First-principles data

| Formula | Symmetry | System | Theory | Result |
|---|---|---|---|---|
| orthorhombic Gd3FeO6 | #36 | at T = 600 K | r2SCAN+U | lattice thermal conductivity 2.5 W/(m K); isotopically pure lattice thermal conductivity 2.5 W/(m K); lattice thermal conductivity in 100 nm grains 2.0 W/(m K); lattice thermal diffusivity 0.90 mm²/s; isochoric heat capacity 2.81 MJ/(m³ K); heat capacity weighted anharmonic linewidth percent of frequency 4.6 |
| YNbN2 | P63/mmc | - | r²SCAN | rms displacement along one axis at 298 K (Y) 0.052 Å; rms displacement along one axis at 298 K (Nb) 0.045 Å; rms displacement along one axis at 298 K (N) 0.059 Å |
| cubic yttrium oxyfluoride | #216 | - | r²SCAN | strongest infrared line 268 cm-1; strongest infrared line's intensity 1620 km/mol; total infrared intensity 1770 km/mol; highest polar longitudinal frequency 564 cm-1 |
| orthorhombic AgPdInO4 | #74 | at T = 600 K | r²SCAN | frequency below which heat is carried in 100 nm grains (50%) 109 cm-1; frequency below which heat is carried in 100 nm grains (90%) 346 cm-1 |